Calculated properties

* V_O near the interface of m-HfO<sub>2</sub> (001) over amorphous SiO<sub>2</sub>, in monoclinic HfO<sub>2</sub>, 2.5 Å from interface 1, at a 4-Hf coordinated site: r²SCAN (remark: one site in one model; shallow levels aren't counted) stable charge state (E<sub>F</sub> at VBM of monoclinic HfO<sub>2</sub>) 2 e, q<sub>stable</sub> (E<sub>F</sub> at CBM of m-HfO<sub>2</sub>) -1 e